Mg4O5Zn in No. 12 by hybrid DFT (HSE06) → calculated least direct gap 5.77 eV, calculated band gap with spin-orbit coupling 5.40 eV
HoInTe2 in No. 166 by hybrid DFT (HSE06) (remark: 4f levels left out) → calculated least direct gap 1.31 eV
Mn3Sb4(N2H4)2(OH)2S8 in P-1 by hybrid DFT (HSE06) → calculated least direct gap 2.15 eV, calculated band gap with spin-orbit coupling 2.11 eV
CrTiO4(SO4) in P1 by hybrid DFT (HSE06) → calculated least direct gap 3.09 eV, calculated band gap with spin-orbit coupling 3.08 eV
HfZrO4 in I41md by hybrid DFT (HSE06) → calculated least direct gap 6.01 eV, calculated band gap with spin-orbit coupling 5.93 eV, calculated least direct gap with spin-orbit coupling 6.00 eV
AgO8P2Pd2 in No. 70 by hybrid DFT (HSE06) → calculated least direct gap 0.14 eV
HfLi8O6 in No. 148 by hybrid DFT (HSE06) → calculated least direct gap 7.42 eV, calculated band gap with spin-orbit coupling 7.11 eV, calculated least direct gap with spin-orbit coupling 7.40 eV
Ag2SnCl4 in I41/amd by hybrid DFT (HSE06) → calculated least direct gap 3.41 eV, calculated band gap with spin-orbit coupling 2.84 eV, calculated least direct gap with spin-orbit coupling 3.36 eV